When gallium monoxide (Imm2, #44) is calculated with r²SCAN+rVV10 with independent particles and HSE06's gap, at long wavelengths, the independent-particle birefringence Δn in the long-wavelength limit is 0.174 and the long-wavelength refractive index (IPA) is 1.97. When rubidium tetrabromopalladate (P4/mmm, #123) is calculated with an independent-particle absorption spectrum (r²SCAN+rVV10, shifted to HSE06's gap), the birefringence Δn at 589 nm is 0.297, the RI at 589 nm is 1.86 and the calculated energy of the absorption threshold above the fundamental gap is 0.92 eV. When NaLaCdO3 (Imm2, #44) is calculated with HSE, the net spin moment is 0.0 μB/atom. When Bi2Te2S (R3m, #160) is calculated with r²SCAN+rVV10, the density is 7.39 g cm⁻³, the energy relative to competing phases is 53 meV atom⁻¹ and the cohesive energy is 2.92 eV/atom. In experiments on Bi2Te2S (tetradymite, R-3m), the density is 7.3 g/cm³.